We ran r²SCAN on diffusion of interstitial N in β-Ga₂O₃ (q=+1, unpaired electrons: 2) (remark: If the spin changes on the way, to 0 unpaired electrons, the barrier in r2SCAN could be as low as 1.16 eV, or lower if opposite spins part; If the spin changes on the way, to 0 unpaired electrons, the barrier in HSE06 could be as low as 1.17 eV, or lower if opposite spins part; In r2SCAN, in the smaller cell, this record's own spin lies at only 1.11 eV at the highest saddle of the path with 0 unpaired electrons; this method missed its lab check) and found that its diffusion barrier along [0 1 0] is 1.80 eV. When the (100) facet of SrCuV₂O₇ (Pnma, #62) (Sr-terminated, with 2 O beneath) is calculated with r²SCAN, the Sr surface-atom displacement along the outward normal, referenced to the slab center is -0.37 Å.